a-InGaZnO₄ at a low density of 5.24 g/cm³, O atom (bonded to 2 In and 1 Zn; 3.93 Å from the defect) at an O vacancy holding one H (charge +1; as H on metal; the missing O was bonded to 1 In, 2 Ga and 1 Zn; nearest metals Ga at 2.0 Å, Ga at 2.0 Å, Zn at 2.1 Å, In at 2.4 Å and Zn at 3.7 Å) by HSE06 on r²SCAN geometries (remark: such values missed their lab check; a learned potential made the glass; the structure isn't a minimum in HSE06) => ¹⁷O quadrupolar coupling constant C_Q 5.98 MHz